DFT results

formula, space group, case, experimental value, theory, electron affinity [eV]
As2In3P(110) surface, C2221, d_slab = 17.1 Å, -, TPSS, 3.9
CdCl2, R-3m, "isolated sheet, 1 monolayer", -, SCAN, 3.8
Ba2ClP(11-20) surface, R-3m, d_slab = 6.8 Å, -, DFT (PBEsol), 2.4
SnSi2, Imm2, "(010) surface, 18.6 Å film, hydrogen-capped", -, DFT (PBEsol), 4.0
1T-PtSe2, P-3m1, "sheet, 1 layer", -, optB88-vdW, 4.6
O2Si, -, "(110) surface slab, ca. 12 Å thick, outermost oxygen exchanged for selenium", -, DFT (PBEsol), 3.9
GaInO3(0001) surface, R-3, d_slab = 18.8 Å, -, DFT (r2SCAN), 3.9
vacancy-ordered double perovskite Cl6Cs2Sn(111) surface, -, d_slab = 18.6 Å, -, revTPSS, 3.8
T2-Al2C2Mg(10-11) surface, -, d_slab = 10.5 Å, -, HSE06@PBE, 1.7
wurtzite MgO, P63mc, "(11-20) surface, 9.9 Å film", MgO (Fm-3m): electron affinity = 1.2 eV, vdW-DF-C09, 2.3
zincblende AlAs(110) surface, F-43m, d_slab = 4.0 Å, AlAs (F-43m): electron affinity = 3.5 eV (approximate value), DFT (r2SCAN), 3.6
Cu3InO2(0001) surface, R-3m, d_slab = 13.0 Å, -, PBE+U, 3.7
α-GeTe(11-20) surface, -, d_slab = 4.2 Å, "GeTe (R3m): electron affinity = 4.2 eV (2e+20 carriers per cm³, from Al-Al2O3-GeTe junction, tunnelling)", HSE06@PBE, 3.8
GeSi5, P3m1, "(11-20) surface, 5.9 Å film, hydrogen-capped", -, HSE06@PBE, 3.1
MgGeBr6, -, sheet, -, revPBE, 5.7
Al5PAs3Sb, R3m, "(11-20) surface, 6.1 Å film", -, DFT (r2SCAN), 5.0